Calculated properties

| Formula | Space group | System | Method | Remark | Result |
|---|---|---|---|---|---|
| near-interface As vacancy in HfO₂/GaAs(110) | - | 3.1 Å into the GaAs from interface 1, the upper (110) face of GaAs against HfO₂, site bonded to 4 Ga | DFT-HSE06 | one site in one model; the defect moves or rebonds away from this site | net spin moment of the cell at charge -1 0.00 μB; shortest Ga-Ga distance across the vacancy in charge state -1 2.86 Å |
| the aqueous cleavage of the Ge-O bond of Ge(OH)3-OGe(OH)3 (a cluster model of GeO2) by acid hydrolysis with H3O⁺ | - | 1 further explicit water, etchant at 1 mol/L, associative path | PBE0-D3(BJ)/SMD//B3LYP-D4 | this method missed its lab check; with so few waters the barrier may be far off | ΔG‡ at 25 °C (maximum rise in G from the reactants or any prior minimum) 51.5 kJ mol⁻¹; log10 of the Eyring rate constant per bond (s⁻¹) at 25 °C and 1 M etchant 3.8 |
| pristine Mo(110) | - | band of the symmetric Mo-C stretch of C bonded to two C and two Mo (mixed with the symmetric Mo-C stretch of CH bonded to two C and two Mo; skeletal bend at CH bonded to two C and two Mo; one mode per cell) at the reacting site after the step C5H5* → C5H4* + H* (earlier: Cp is adsorbed alone), lateral cell size 1.1 nm² | DFT-PBEsol | not checked against measurements; the product may have lower forms | IR intensity per cell from the dynamic dipole normal to the surface 0.2 km/mol |
| rhombohedral bismuth telluride | R3̄m, rhombohedral | Feᵢ | r2SCAN+rVV10 with HSE06 band edges | a lower state may be missing; a further charge may be stable; this method missed its lab check | lowest stable charge state 0.00 e |
| quartz (silica) | P3₂21, trigonal | N_{O}–Sn_{Si} complex, energetically preferred configuration in each charge state | DFT-HSE06 | the supercell may bias an open shell's anisotropy; not checked against measurements | change in defect formation energy at -1.5% volumetric strain under hydrostatic deformation, charge state 0 49 meV; change in defect formation energy at +1.5% volumetric strain under hydrostatic deformation, charge state 0 -44 meV; strain-induced shift in formation energy under -2% in-plane biaxial strain on (001), charge state q = 0 124 meV; strain-induced shift in formation energy under +2% in-plane biaxial strain on (001), charge state q = 0 -107 meV; strain-induced shift in formation energy for the lowest-energy defect orientation, uniaxial stress along [100], -1% strain, q = 0 -3 meV; strain-induced shift in formation energy for the lowest-energy defect orientation, uniaxial stress along [100], +1% strain, q = 0 -51 meV |
| TaB₂ (tantalum diboride) | P6/mmm, hexagonal | diffusion of interstitial F | r2SCAN+rVV10 on rescaled r2SCAN geometries | not checked against measurements; the real crystal is probably full of vacancies, unlike this ideal one | classical (001) in-plane migration barrier (no ZPE) 0.37 eV; diffusion barrier in the (001) plane with r2SCAN zero-point correction 0.35 eV |
| monoclinic HfO2 | P21/c | W on Hf's site next to Y on Hf's site, charge 0, spin 1/2, about C1 symmetry, nucleus: Y with 7 O at 2.16 to 2.35 Å, part of the defect, 3.31 Å from the atom with the most spin | DFT-HSE06 | hardly checked against measurements for such a metal; the isotropic part lacks core polarization | smallest-magnitude principal component of A(⁸⁹Y) -3.62 MHz; ⁸⁹Y principal hyperfine coupling constant (intermediate in magnitude) -3.80 MHz; ⁸⁹Y hyperfine A-tensor eigenvalue of largest magnitude -4.71 MHz |
| a-In-Ga-O (cation ratio In:Ga = 1:1) | - | Ga atom (bonded to 5 O; 3.64 Å from the defect) at interstitial H (charge -1; as H on metal; nearest metals Ga at 1.5 Å, Ga at 2.6 Å, Ga at 2.9 Å, In at 2.9 Å and Ga at 3.0 Å) | LAK on r2SCAN geometries | such values missed their lab check; a learned potential made the glass; usually not the lowest form at this charge; includes a lasting rearrangement of the glass | ⁷¹Ga quadrupole coupling constant (C_Q) 20.8 MHz |
| yttrium aluminum garnet (YAG) | - | K_{Y} | DFT-HSE06 | - | d_NN(K–O) at q = +1 2.44 Å; magnitude of the K displacement from its lattice site for defect charge +1 0.05 Å; d_NN(K–O) at q = 0 2.46 Å; magnitude of the K displacement from its lattice site for defect charge 0 0.01 Å; d_NN(K–O) at q = -1 2.47 Å; magnitude of the K displacement from its lattice site for defect charge -1 0.02 Å |
| HfZrO₄ (HZO) | Pc, monoclinic | Al_{Hf}–Ta_{Hf} complex, polar orthorhombic phase, Hf and Zr in alternate (001) planes, charge -1, spin 1/2, about C1 symmetry, nucleus: Ta with 7 O at 1.97 to 2.34 Å, part of the defect and with the most spin | PBEsol on HSE06 geometries | transition-metal guests' couplings missed their lab check; the orbital term is left out, and may be large; the isotropic part lacks core polarization | axial component b of the ¹⁸¹Ta hyperfine tensor (A∥ = A_iso + 2b) -62.9 MHz |
| gaseous MoCl | - | name: molybdenum monochloride | binary-encounter-Bethe (BEB) theory on G0W0 levels//ωB97X-D3(BJ) | not checked against measurements | k_iz (Maxwellian, T_e = 2 eV) 8e-16 m³/s; k_iz (Maxwellian, T_e = 3 eV) 4.9e-15 m³/s; k_iz (Maxwellian, T_e = 5 eV) 2.4e-14 m³/s; k_iz (Maxwellian, T_e = 10 eV) 9.8e-14 m³/s |
| diamond(100)-(2×1), with one H on each dimer atom | - | recoil ejection of H from the surface, outermost H atom with 1 H-C bond to the surface, recoil along the outward surface normal, 1.01 nm² cell, 0 K | r2SCAN molecular dynamics | not checked against measurements | outward kinetic energy of escaped hydrogen (estimated, 4.908 eV recoil) 0.13 eV; outward kinetic energy of escaped hydrogen (estimated, 6.765 eV recoil) 2.05 eV |
| clean platinum (111) surface | - | ordered monolayer of the carboxylic acid C3H6O2 (R-COOH → RCOO* + ½ H2, R = ethyl), 3.75 molecules per square nanometre, with 1 in the computational cell | BEEF-vdW on rev-vdW-DF2 geometries | not checked against measurements | reaction energy per molecule relative to the uncoated surface and gas-phase molecules (negative = favorable) -0.07 eV; φ (uncoated substrate) 5.93 eV |
| SiO2 on Si0.5Ge0.5(001) strained to Si | - | Si atom (bonded to 1 O at 1.67 Å, 1 Si at 2.38 Å and 1 Ge at 2.43 Å; 1.4 Å from the defect's centre; 0.6 Å into the Si0.5Ge0.5 from the interface) at an O vacancy (charge 0; 0.2 Å into the Si0.5Ge0.5 from the interface) in a stack | DFT-HSE06 | one small model of the interface; the alloy is an ordered stand-in | ground-state Si partial charge from intrinsic atomic orbitals 0.58 e |
| protolytic elimination of HCl from RuCl₂(CO)₃ + N₂H₄ to form Ru(NH₂NH)Cl(CO)₃ in the gas phase | - | - | transition-state theory with Eckart tunneling on ωB97M-V//ωB97X-D3(BJ) | this method missed its lab check on rates; overstated, as the saddle lies below the reactants; the pair may be trapped as a complex | log10(k_∞/cm³ molecule⁻¹ s⁻¹) at 100 °C -10.7; log10(k_∞/cm³ molecule⁻¹ s⁻¹) at 200 °C -11.6; log10(k_∞/cm³ molecule⁻¹ s⁻¹) at 300 °C -12.1; log10(k_∞/cm³ molecule⁻¹ s⁻¹) at 400 °C -12.4 |
| amorphous In-Ga-Zn oxide (In:Ga:Zn = 3:1:1) | - | O atom (bonded to 2 In and 1 Ga; 3.58 Å from the defect) at an O vacancy (charge +2; the missing O was bonded to 3 In and 1 Zn; nearest metals Zn at 2.1 Å, In at 2.3 Å, In at 2.4 Å, In at 2.6 Å and Ga at 3.8 Å) | HSE06 on r2SCAN geometries | such values missed their lab check; a learned potential made the glass | nuclear quadrupole coupling constant C_Q of ¹⁷O 5.42 MHz |
| HCl-dosed hydroxylated m-ZrO₂(001), 7.5 bridging OH/nm² before dosing and 5.6 HCl/nm² adsorbed | - | lateral cell area of 1.07 nm² | r2SCAN+rVV10 | a rebuilt layer, which a real surface needn't reach | mean Bader charge per added chlorine atom bonded to 1 Zr -0.71 e; mean Cl-Zr bond distance for added Cl coordinated to 1 Zr 2.637 Å |
| bare W(110) | - | ordered monolayer of the carboxylic acid C11H5F17O2 (R-COOH → RCOO* + ½ H2, R = 1H,1H,2H,2H-perfluorodecyl), 2.36 molecules per nm², 1 per cell | rev-vdW-DF2 | a carboxylate has bent over, and binds through its carbon too | total number of gauche linkages in the tails 0 per cell; mean molecule–substrate bond count 6 per molecule; bond length ⟨r(C_mol–W_surf)⟩ 2.46 Å |
| atomic Ru adsorbed on Ru(0001) precovered with 3.9 CO per nm² | - | simulation cell of 1.02 nm² in the surface plane | RPBE//rev-vdW-DF2 | the same calculation in rev-vdW-DF2 missed its lab check on clean surfaces | E_f vs. bulk Ru 1.49 eV; coverage-induced change in adsorption energy from the clean surface (positive if weaker) 0.25 eV |
| gas-phase protolysis Ni(tmeda)Cl2 + CH3CH(CH3)OH → Ni(CH3CH(CH3)O)(tmeda)Cl + HCl | - | tmeda: tetramethylethylenediamine | ωB97M-V//ωB97X-D3(BJ) | this method missed its lab check on transition metals' reaction enthalpies | enthalpy of reaction at 298 K 94.8 kJ mol⁻¹; ΔG_rxn (100 °C, 1 bar) 109.8 kJ mol⁻¹; ΔG_rxn (200 °C, 1 bar) 114.5 kJ mol⁻¹; ΔG_rxn (300 °C, 1 bar) 119.2 kJ mol⁻¹; ΔG_rxn (400 °C, 1 bar) 124.0 kJ mol⁻¹ |
| H-decorated V_N near the interface between Si₃N₄ and the polar Al₀.₂₅Ga₀.₇₅N surfaces | - | a-Si₃N₄/Al₀.₂₅Ga₀.₇₅N(0001̄) N-face, interface 2, 1.4 Å into the a-Si₃N₄ | DFT-r2SCAN | one site in one model; the passivant doesn't stay bonded at the defect; binding against interstitial H probably comes from the glass's unlike sites, not an attraction; its depth differs with its charge; not checked against measurements | E_B for H relative to H_i 5.7 Å into a-Si₃N₄ (E_F at Al₀.₂₅Ga₀.₇₅N midgap, E_B > 0 bound) 1.25 eV |
| adsorbed SiH₃Cl on Si-terminated Mo₃Si(110) carrying 7.4 pre-adsorbed Br per nm² | - | simulation cell of 1.35 nm² in the surface plane | rev-vdW-DF2 | this method missed its lab check on clean surfaces; it binds differently on the clean surface | coverage-induced change in adsorption energy from the clean surface (positive if weaker) 1.31 eV |
| gaseous NiCl2(CO)3 | - | - | ωB97X-D3(BJ) | - | electric dipole moment 3.11 D |
| amorphous indium gallium zinc oxide with an atomic ratio of In:Ga:Zn = 10:1:1 | - | In atom (bonded to 5 O; 3.94 Å from the defect) at an O vacancy (charge 0; the missing O was bonded to 4 In; nearest metals In at 1.8 Å, In at 2.0 Å, In at 2.4 Å, In at 2.7 Å and In at 3.9 Å) | DFT-r2SCAN | such values missed their lab check, which had only other elements; a learned potential made the glass | quadrupole coupling constant C_Q of ¹¹⁵In -136 MHz; asymmetry parameter η of the electric field gradient tensor 0.63 |